Simulation summary

r2SCAN gives HgSe₂TeZn₂ (P3m1) a volume of 26.8 Å³ per atom.